Computed values

## Ag3 La2 Pt4 Zn1 (C222, no. 21), -1% biaxial strain in the (100) plane
r2SCAN+SOC results
density of states within about 0.2 eV of the Fermi level: 0.364 states/eV per atom
energy relative to the unstrained cell: 2.313 meV/atom
mean in-plane stress, positive in tension: -1.678 GPa

## Ga1 O8 V3 (Cm, no. 8), -3.6% uniaxial strain along [010], other dimensions held
r2SCANh results
largest spin moment on one atom: 0.739 μB
energy relative to the unstrained cell: 13.79 meV/atom
uniaxial stress, positive in tension: -11.18 GPa

## In3 Na1 (I4/mmm, no. 139)
r2SCAN+rVV10 results
volume: 24.7 Å³ per atom

## Bi2 O7 Sr2 (Imma, no. 74), -2.4% uniaxial strain along [001], other dimensions held
HSE06 hybrid DFT results
computed band gap: 1.88 eV

## Bi3 Nb2 Ta1 (I4_1md, no. 109)
DFT (PBEsol) results
computed band gap: 0.00 eV

## Ba2GaAl (R3m)
r2SCAN+D3(BJ) results
volume: 39.7 Å³ per atom

## Au2 Cu1 (P4/nmm, no. 129)
HSEsol results
remark: without LO-TO splitting
highest zone-center phonon frequency: 212 cm⁻¹

## SbS2 (C2/m), -0.5% biaxial strain in the (001) plane
SCAN+rVV10 results
volume: 23.1 Å³ per atom